Simulation summary

TaRuP (space group Pnma), Cr substituting for Ru, 1 in 8 | r2SCAN meta-GGA | lattice constant a 6.276 Å | lattice constant b 3.710 Å | lattice constant c 7.151 Å | mean distance from the doped site to its 4 nearest neighbours 2.350 Å | change in volume per atom -0.589 %
CdHg4Se2Te3 (space group R3m), (11-20) surface, 9.0 Å film | HSE06 hybrid DFT (remark: doubtful: the cells may differ in a second way, such as a distortion that only some of them made, so their differences needn't come from the stated change) | computed band gap 1.4 eV
indium aluminum antimonide (In₂AlSb₃) (space group Imm2), (010) face, 6.8 Å slab | r2SCAN meta-GGA | electron affinity 4.4 eV
GdMnO3 (space group Pnma), (100) surface, 11.1 Å film | DFT (PBEsol) (remark: not the ground state) | largest spin moment on one atom 6.890 μB
Sr-Zn-Al compound Sr₂ZnAl₃ (space group Cm) | HSE06 hybrid DFT | density of states within about 0.2 eV of the Fermi level 0.333 states/eV per atom
Ta-W-Cu compound Ta₂WCu (space group P4/mmm), (110) face, 6.9 Å slab | r²SCAN+SOC | density of states within about 0.2 eV of the Fermi level 0.816 states/eV per atom
OSrTeZn (space group P6₃mc) | r²SCAN+D4 | formation energy -1.8 eV per atom
Ti-Au compound Ti₃Au₄ (space group I4/mmm), (100) face, 8.4 Å slab | r2SCAN meta-GGA | density of states within about 0.2 eV of the Fermi level 0.723 states/eV per atom | spin polarisation near the Fermi level 2.73 % | largest spin moment on one atom 1.436 μB
MnMoP2 (space group P63/mmc), (11-20) surface, 8.0 Å film | DFT (PBEsol) (remark: doubtful) | surface energy 2.4 J/m²
Ag-Cu-Al compound Ag₂CuAl (space group P4mm), Zn_Al, 1-in-8 replacement | DFT (PBEsol) | substitution energy 0.3 eV
K₃Na₃Pt₃SbTe₅ (space group P1), two widely spaced dopants | TM | net spin moment of the cell 1.986 μB | largest spin moment on one atom 0.206 μB
potassium cadmium lead oxide (K₂CdPbO₄) (space group P2/m), Xeᵢ×, 32-atom supercell, referenced to the pure elements | HSE06 hybrid DFT (remark: doubtful: it includes the strain energy of another functional's geometry) | formation energy 5.6 eV
yttrium tantalum nitride (YTaN₂) (space group R-3m), (10-10) face, 3.7 Å slab | N12 (remark: doubtful: it includes the strain energy of another functional's geometry) | surface energy 2.2 J/m²
niobium silicide (Nb₂Si) (space group I4/mcm), (100) face, 6.1 Å slab | DFT (PBEsol) | work function 3.8 eV
lanthanum tin oxide (La₆Sn₃O₂) (space group I4/mmm), (101) face, 9.5 Å slab | HSE06 hybrid DFT | density of states within about 0.2 eV of the Fermi level 0.585 states/eV per atom
GeO₈TiZr₂ (space group Imm2) | MVS | computed smallest direct gap 2.837 eV
alpha-FeSO4 (space group Cmcm), neutral Fe-on-S antisite, 36-atom cell | DFT (PBEsol) (remark: doubtful: it relaxed to a cell whose proportions differ from the given one's by over 8%) | density of states within about 0.4 eV of the Fermi level 0.354 states/eV per atom | spin polarisation near the Fermi level -88.32 % | net spin moment of the cell 22 μB | largest spin moment on one atom 3.547 μB
Pt-In-Ga compound Pt₃In₈Ga (space group Pm-3m) | HSE06 hybrid DFT | computed band gap 0.0 eV
VGaO3 (space group Cmcm), (110) surface, 9.0 Å film | HSE06 hybrid DFT (remark: not the ground state) | mean distance to the nearest neighbour 1.866 Å | distance between the film's outermost nuclei 9.574 Å | shortest distance between two atoms 1.710 Å
Sr-Ag-In compound SrAgIn₂ (space group R-3m), (11-20) face, 9.3 Å slab | optPBE-vdW | work function 3.9 eV
Os-Pd compound Os₃Pd₄ (space group C2/m) | BEEF-vdW | volume 15 Å³ per atom
ordered In₀.₆Al₀.₄P₀.₄As₀.₆ (space group Cm) | DFT (PBEsol) | volume 25 Å³ per atom
Ti-V-Mo compound Ti₂VMo₅ (space group I4/mmm), Vac_V×, calculated in a cell of 32 atoms | r²SCAN+D3(BJ)-ATM | density of states within about 0.4 eV of the Fermi level 0.946 states/eV per atom
Cr3Si-type GeV₃, Pd_Ge, 1-in-8 replacement | r2SCAN meta-GGA | density of states within about 0.4 eV of the Fermi level 1.085 states/eV per atom